First-principles data

a collision-limit estimate on ωB97M(2)//PBE0-D3(BJ) run on the gas-phase reaction AlH2F → AlHF + H (remark: not checked against measurements) finished: log10(k∞,max/s⁻¹) at 200 °C = -22.2, log10(k∞,max/s⁻¹) at 300 °C = -15.4, log10(k∞,max/s⁻¹) at 400 °C = -10.6
a collision-limit estimate on PBE0-D3(BJ) run on gas-phase reaction Zr(SiH3)4 → Zr(SiH3)3 + SiH3 (remark: not checked against measurements) finished: log10(k∞,max/s⁻¹) at 200 °C = -6.7, log10(k∞,max/s⁻¹) at 300 °C = -2.4, log10(k∞,max/s⁻¹) at 400 °C = 0.6
a collision-limit estimate on ωB97M(2)//PBE0-D3(BJ) run on the gas-phase reaction W(CO)4 → W(CO)3 + CO (remark: not checked against measurements) finished: log10(k∞,max/s⁻¹) at 200 °C = -2.7, log10(k∞,max/s⁻¹) at 300 °C = 0.9, log10(k∞,max/s⁻¹) at 400 °C = 3.4
a collision-limit estimate on r2SCAN-D4//PBE0-D3(BJ) run on gas-phase reaction MoF(OH)4 → Mo(OH)4 + F (remark: not checked against measurements) finished: log10(k∞,max/s⁻¹) at 200 °C = -34.6, log10(k∞,max/s⁻¹) at 300 °C = -25.5, log10(k∞,max/s⁻¹) at 400 °C = -19.0
a collision-limit estimate on ωB97M-V//PBE0-D3(BJ) run on gas-phase reaction InMe2(SH) → InMe2 + SH (remark: not checked against measurements) finished: log10(k∞,max/s⁻¹) at 200 °C = -19.6, log10(k∞,max/s⁻¹) at 300 °C = -13.1, log10(k∞,max/s⁻¹) at 400 °C = -8.6
a collision-limit estimate on ωB97M-V//PBE0-D3(BJ) run on the gas-phase reaction GaH2(OtBu) → GaH2 + OtBu (remark: not checked against measurements) finished: log10(k∞,max/s⁻¹) at 200 °C = -24.8, log10(k∞,max/s⁻¹) at 300 °C = -17.2, log10(k∞,max/s⁻¹) at 400 °C = -11.9
a collision-limit estimate on r2SCAN-D4//PBE0-D3(BJ) run on gas-phase reaction CuMe → Cu + Me (remark: not checked against measurements) finished: log10(k∞,max/s⁻¹) at 200 °C = -10.7, log10(k∞,max/s⁻¹) at 300 °C = -6.0, log10(k∞,max/s⁻¹) at 400 °C = -2.7
a collision-limit estimate on ωB97M(2)//PBE0-D3(BJ) run on the gas-phase reaction Hf(NH2)(OMe)3 → Hf(NH2)(OMe)2 + OMe (remark: not checked against measurements) finished: log10(k∞,max/s⁻¹) at 200 °C = -35.0, log10(k∞,max/s⁻¹) at 300 °C = -25.5, log10(k∞,max/s⁻¹) at 400 °C = -18.9
a collision-limit estimate on ωB97M-V//PBE0-D3(BJ) run on the gas-phase reaction BCl2(dmae) → BCl2 + dmae, dmae: 2-dimethylaminoethoxo (remark: not checked against measurements) finished: log10(k∞,max/s⁻¹) at 200 °C = -48.1, log10(k∞,max/s⁻¹) at 300 °C = -36.0, log10(k∞,max/s⁻¹) at 400 °C = -27.5
a collision-limit estimate on CCSD(T)//PBE0-D3(BJ) run on gas-phase reaction HfF(NMe2)3 → HfF(NMe2)2 + NMe2 (remark: not checked against measurements) finished: log10(k∞,max/s⁻¹) at 200 °C = -23.8, log10(k∞,max/s⁻¹) at 300 °C = -16.2, log10(k∞,max/s⁻¹) at 400 °C = -10.8
a collision-limit estimate on CCSD(T)//PBE0-D3(BJ) run on gas-phase reaction YCl2(NH2) → YCl2 + NH2 (remark: not checked against measurements) finished: log10(k∞,max/s⁻¹) at 200 °C = -28.6, log10(k∞,max/s⁻¹) at 300 °C = -20.5, log10(k∞,max/s⁻¹) at 400 °C = -14.8
a collision-limit estimate on PBE0-D3(BJ) run on gas-phase reaction BCl2 → BCl + Cl (remark: not checked against measurements) finished: log10(k∞,max/s⁻¹) at 200 °C = -25.1, log10(k∞,max/s⁻¹) at 300 °C = -18.0, log10(k∞,max/s⁻¹) at 400 °C = -13.0
a collision-limit estimate on ωB97M(2)//PBE0-D3(BJ) run on gas-phase reaction [MoCl5]2 → 2 MoCl5 (remark: not checked against measurements; a ground state's spin is unsure) finished: log10(k∞,max/s⁻¹) at 200 °C = 11.3, log10(k∞,max/s⁻¹) at 300 °C = 12.8
a collision-limit estimate on PBE0-D3(BJ) run on gas-phase reaction ZnCl2(AsH3) → ZnCl2 + AsH3 (remark: not checked against measurements) finished: log10(k∞,max/s⁻¹) at 200 °C = 11.4, log10(k∞,max/s⁻¹) at 300 °C = 12.1, log10(k∞,max/s⁻¹) at 400 °C = 12.5
a collision-limit estimate on ωB97M-V//PBE0-D3(BJ) run on gas-phase reaction Si(NMe2)3 → Si(NMe2)2 + NMe2 (remark: not checked against measurements) finished: log10(k∞,max/s⁻¹) at 200 °C = -1.6, log10(k∞,max/s⁻¹) at 300 °C = 1.9, log10(k∞,max/s⁻¹) at 400 °C = 4.4
a collision-limit estimate on PBE0-D3(BJ) run on gas-phase reaction SnCl3(OCH2CF3) → SnCl3 + OCH2CF3 (remark: not checked against measurements) finished: log10(k∞,max/s⁻¹) at 200 °C = -11.5, log10(k∞,max/s⁻¹) at 300 °C = -6.0, log10(k∞,max/s⁻¹) at 400 °C = -2.1
a collision-limit estimate on ωB97M-V//PBE0-D3(BJ) run on gas-phase reaction Hf(NMe2)2(OiPr)2 → Hf(NMe2)(OiPr)2 + NMe2 (remark: not checked against measurements) finished: log10(k∞,max/s⁻¹) at 200 °C = -22.5, log10(k∞,max/s⁻¹) at 300 °C = -15.2, log10(k∞,max/s⁻¹) at 400 °C = -10.0
a collision-limit estimate on CCSD(T)//PBE0-D3(BJ) run on the gas-phase reaction BiCl2(OEt) → BiCl2 + OEt (remark: not checked against measurements) finished: log10(k∞,max/s⁻¹) at 200 °C = -9.4, log10(k∞,max/s⁻¹) at 300 °C = -4.3, log10(k∞,max/s⁻¹) at 400 °C = -0.7
a collision-limit estimate on ωB97M(2)//PBE0-D3(BJ) run on the gas-phase reaction GeMe(OMe)3 → GeMe(OMe)2 + OMe (remark: not checked against measurements) finished: log10(k∞,max/s⁻¹) at 200 °C = -24.0, log10(k∞,max/s⁻¹) at 300 °C = -16.4, log10(k∞,max/s⁻¹) at 400 °C = -11.1
a collision-limit estimate on ωB97M(2)//PBE0-D3(BJ) run on gas-phase reaction Al(allyl)Me2 → AlMe2 + allyl (remark: not checked against measurements) finished: log10(k∞,max/s⁻¹) at 200 °C = -13.5, log10(k∞,max/s⁻¹) at 300 °C = -7.9, log10(k∞,max/s⁻¹) at 400 °C = -4.0
a collision-limit estimate on CCSD(T)//PBE0-D3(BJ) run on gas-phase reaction InH2 → InH + H (remark: not checked against measurements) finished: log10(k∞,max/s⁻¹) at 200 °C = 0.5, log10(k∞,max/s⁻¹) at 300 °C = 3.0, log10(k∞,max/s⁻¹) at 400 °C = 4.9
a collision-limit estimate on PBE0-D3(BJ) run on gas-phase reaction GaF(OH)2 → Ga(OH)2 + F (remark: not checked against measurements) finished: log10(k∞,max/s⁻¹) at 200 °C = -38.5, log10(k∞,max/s⁻¹) at 300 °C = -28.8, log10(k∞,max/s⁻¹) at 400 °C = -22.0
a collision-limit estimate on PBE0-D3(BJ) run on gas-phase reaction SiCpH3 → SiH3 + Cp (remark: not checked against measurements) finished: log10(k∞,max/s⁻¹) at 200 °C = -12.6, log10(k∞,max/s⁻¹) at 300 °C = -7.1, log10(k∞,max/s⁻¹) at 400 °C = -3.3
a collision-limit estimate on CCSD(T)//PBE0-D3(BJ) run on gas-phase reaction SbMe2(NCO) → SbMe2 + NCO (remark: not checked against measurements) finished: log10(k∞,max/s⁻¹) at 200 °C = -19.4, log10(k∞,max/s⁻¹) at 300 °C = -12.8, log10(k∞,max/s⁻¹) at 400 °C = -8.2
a collision-limit estimate on PBE0-D3(BJ) run on gas-phase reaction MoBr2 → MoBr + Br (remark: not checked against measurements) finished: log10(k∞,max/s⁻¹) at 200 °C = -19.5, log10(k∞,max/s⁻¹) at 300 °C = -13.4, log10(k∞,max/s⁻¹) at 400 °C = -9.1
a collision-limit estimate on CCSD(T)//PBE0-D3(BJ) run on the gas-phase reaction ZnH(NH2) → ZnH + NH2 (remark: not checked against measurements) finished: log10(k∞,max/s⁻¹) at 200 °C = -23.4, log10(k∞,max/s⁻¹) at 300 °C = -16.4, log10(k∞,max/s⁻¹) at 400 °C = -11.4
a collision-limit estimate on PBE0-D3(BJ) run on gas-phase reaction CrBr3 → CrBr2 + Br (remark: not checked against measurements) finished: log10(k∞,max/s⁻¹) at 200 °C = -8.1, log10(k∞,max/s⁻¹) at 300 °C = -3.7, log10(k∞,max/s⁻¹) at 400 °C = -0.7
a collision-limit estimate on PBE0-D3(BJ) run on gas-phase reaction MoF5(NH2) → MoF5 + NH2 (remark: not checked against measurements) finished: log10(k∞,max/s⁻¹) at 200 °C = -4.1, log10(k∞,max/s⁻¹) at 300 °C = -0.1, log10(k∞,max/s⁻¹) at 400 °C = 2.7
a collision-limit estimate on ωB97M(2)//PBE0-D3(BJ) run on gas-phase reaction AlH3(NEtMe2) → AlH2(NEtMe2) + H (remark: not checked against measurements) finished: log10(k∞,max/s⁻¹) at 200 °C = -24.4, log10(k∞,max/s⁻¹) at 300 °C = -17.2, log10(k∞,max/s⁻¹) at 400 °C = -12.1
a collision-limit estimate on ωB97M(2)//PBE0-D3(BJ) run on gas-phase reaction GeCl3(OtBu) → GeCl3 + OtBu (remark: not checked against measurements) finished: log10(k∞,max/s⁻¹) at 200 °C = -21.4, log10(k∞,max/s⁻¹) at 300 °C = -14.2, log10(k∞,max/s⁻¹) at 400 °C = -9.2
a collision-limit estimate on r2SCAN-D4//PBE0-D3(BJ) run on gas-phase reaction ZrCp(NEtMe)3 → ZrCp(NEtMe)2 + NEtMe (remark: not checked against measurements) finished: log10(k∞,max/s⁻¹) at 200 °C = -14.5, log10(k∞,max/s⁻¹) at 300 °C = -8.5, log10(k∞,max/s⁻¹) at 400 °C = -4.2
a collision-limit estimate on CCSD(T)//PBE0-D3(BJ) run on gas-phase reaction VCp2 → VCp + Cp (remark: not checked against measurements) finished: log10(k∞,max/s⁻¹) at 200 °C = -35.4, log10(k∞,max/s⁻¹) at 300 °C = -25.7, log10(k∞,max/s⁻¹) at 400 °C = -18.8